First-principles data

Q: What does transition-state theory on rev-vdW-DF2//r²SCAN+rVV10 give for the reaction C4H10O3P* + H2O → BuPO3H2 + OH* at a full inhibitor layer of butylphosphonic acid (bound by BuPO3H2 + OH* → PC4H10O3* + H2O; 0.7 per nm²) on methylated amorphous SiO2 (a model of SiOCH), with 2.8 Si-CH3 and 1.4 OH per nm² (1.45 nm² cell, gas at 10 Pa) (remark: r2SCAN+rVV10 missed its lab check on layers' densities and losses; one patch of a glass that a learned potential made; the products lie above the transition state; the saddle covers only an earlier part of the step; the slab may have a lower form)?
A: The kB T² d ln k/dT for the reaction from the adsorbed state at 250 °C is 0.62 eV, the log k (base 10, k in s⁻¹) for the surface reaction from the adsorbed state at 250 °C is 6.0 and the base-10 logarithm of the reactive sticking coefficient, 250 °C is -5.6.